At the r2SCAN meta-GGA level, interstitial sodium at the 90° Shockley partial with an silicon core in cubic carborundum (#216) (Burgers vector 1/6⟨112⟩, line along ⟨110⟩, glide plane (111), core structure: glide set, with the double-period reconstruction, one defect per 12.3 Å of line) (remark: this method missed its lab check in Si) shows a defect–dislocation binding energy at E<sub>F</sub> = E<sub>V</sub> + 0.52 eV, positive for attraction of 3.21 eV and a defect–dislocation binding energy at E<sub>F</sub> = E<sub>V</sub> + 1.72 eV, positive for attraction of 3.21 eV.
According to HSE06 on r2SCAN geometries, substitutional Si on the Ga site at the P core of the Lomer edge dislocation in cubic gallium monophosphide (#216) (Burgers vector 1/2⟨110⟩, line along ⟨110⟩, glide plane (001), core structure: 5/7 ring, one defect per 15.4 Å of line) (remark: the same calculation in r2SCAN missed its lab check in Si; includes the potential of a charged line, which depends on the cell; the crystal between the cell's cores is strongly sheared) has a defect–dislocation binding energy at E<sub>F</sub> = E<sub>V</sub> + 0.37 eV, positive for attraction of 0.30 eV and a defect–dislocation binding energy at E<sub>F</sub> = E<sub>V</sub> + 1.59 eV, positive for attraction of 0.30 eV.
At the HSE06 on r2SCAN geometries level, substitutional Sn on the Ga site at a perfect screw dislocation in cubic gallium monoarsenide (#216) (Burgers vector 1/2⟨110⟩, line along ⟨110⟩, core structure: glide set, reconstructed with a double period, one defect per 16.0 Å of line) (remark: the same calculation in r2SCAN missed its lab check in Si) shows a defect–dislocation binding energy at E<sub>F</sub> = E<sub>V</sub> + 0.17 eV, positive for attraction of 0.48 eV and a defect–dislocation binding energy at E<sub>F</sub> = E<sub>V</sub> + 1.16 eV, positive for attraction of 1.01 eV.
At the HSE06 on r2SCAN geometries level, Mn on an interstitial site at the 90° Lomer dislocation in cubic elemental silicon (#227) (Burgers vector 1/2⟨110⟩, line along ⟨110⟩, glide plane (001), core structure: 5/7 ring, one defect per 15.4 Å of line) (remark: the same calculation in r2SCAN missed its lab check; may be much too strong, as the cell's other dislocations add to the shear; the crystal between the cell's cores is strongly sheared) shows a defect–dislocation binding energy at E<sub>F</sub> = E<sub>V</sub> + 0.23 eV, positive for attraction of 0.42 eV and a defect–dislocation binding energy at E<sub>F</sub> = E<sub>V</sub> + 0.93 eV, positive for attraction of 1.00 eV.
According to HSE06 on r2SCAN geometries, interstitial Ni at the P core of the 30° Shockley partial in InP (F-43m) (Burgers vector 1/6⟨112⟩, line along ⟨110⟩, glide plane (111), core structure: glide set, with its core atoms paired along the line, one defect per 16.7 Å of line) (remark: the same calculation in r2SCAN missed its lab check in Si; includes the potential of a charged line, which depends on the cell) has a defect–dislocation binding energy at E<sub>F</sub> = E<sub>V</sub> + 0.55 eV, positive for attraction of 0.19 eV and a defect–dislocation binding energy at E<sub>F</sub> = E<sub>V</sub> + 1.29 eV, positive for attraction of 1.47 eV.
According to r2SCAN meta-GGA, germanium on the aluminum site at the undissociated basal-plane screw dislocation in hexagonal aluminium nitride (#186) (Burgers vector 1/3⟨11-20⟩, line along ⟨11-20⟩, core structure: shuffle set, in the middle of a six-membered ring, one defect per 12.4 Å of line) (remark: this method missed its lab check in Si) has a defect–dislocation binding energy at E<sub>F</sub> = E<sub>V</sub> + 0.28 eV, positive for attraction of 0.13 eV and a defect–dislocation binding energy at E<sub>F</sub> = E<sub>V</sub> + 4.6 eV, positive for attraction of 2.18 eV.